Relaxed structures from a DFT study of an SnS-type monolayer of PbTe

They can include metastable forms, forms that only their symmetry keeps from distorting, and reference structures, such as a clean host or a free molecule. Many lattices were held, and may come from another functional.

A free-standing sheet (2 Pb and 2 Te atoms), relaxed in r2SCAN+rVV10:
4
Lattice="4.607 0 0 0 4.607 0 0 0 18" pbc="T T F"
Te 0.189 0 7.359
Pb 2.492 2.304 7.637
Pb 0.189 0 10.363
Te 2.492 2.304 10.641

A free-standing sheet (2 Pb and 2 Te atoms), relaxed in r2SCAN+rVV10 with the lattice free:
4
Lattice="4.6072 0 0 0 4.6072 0 0 0 18" pbc="T T F"
Te 0.189 0 7.359
Pb 2.492 2.304 7.638
Pb 0.189 0 10.362
Te 2.492 2.303 10.641

A free-standing sheet (2 Pb and 2 Te atoms), relaxed in r2SCAN:
4
Lattice="4.6314 0 0 0 4.6321 0 0 0 18" pbc="T T F"
Te 0.19 0 7.367
Pb 2.506 2.316 7.629
Pb 0.189 0 10.371
Te 2.505 2.316 10.633

A free-standing sheet (2 Pb and 2 Te atoms), relaxed in r2SCAN with the lattice free:
4
Lattice="4.6316 0.0001 0 0.0001 4.6316 0 0 0 18" pbc="T T F"
Te 0.189 0 7.367
Pb 2.506 2.316 7.629
Pb 0.19 0 10.371
Te 2.505 2.316 10.633

A free-standing sheet (2 Pb and 2 Te atoms), relaxed in PBEsol:
4
Lattice="4.5539 0 0 0 4.5534 0 0 0 18" pbc="T T F"
Te 0.186 0 7.339
Pb 2.464 2.277 7.668
Pb 0.187 0 10.332
Te 2.464 2.277 10.661

A free-standing sheet (2 Pb and 2 Te atoms), relaxed in PBEsol with the lattice free:
4
Lattice="4.5533 -0.0001 0 -0.0001 4.5533 0 0 0 18" pbc="T T F"
Te 0.186 0 7.339
Pb 2.463 2.277 7.668
Pb 0.187 0 10.332
Te 2.463 2.276 10.661

A free-standing sheet (2 Pb and 2 Te atoms), relaxed in LDA:
4
Lattice="4.5133 0 0 0 4.5129 0 0 0 18" pbc="T T F"
Te 0.185 0 7.356
Pb 2.442 2.256 7.67
Pb 0.185 0 10.33
Te 2.442 2.256 10.644

A free-standing sheet (2 Pb and 2 Te atoms), relaxed in LDA with the lattice free:
4
Lattice="4.5128 -0.0001 0 -0.0001 4.5128 0 0 0 18" pbc="T T F"
Te 0.185 0 7.355
Pb 2.441 2.257 7.67
Pb 0.185 0 10.33
Te 2.441 2.256 10.645
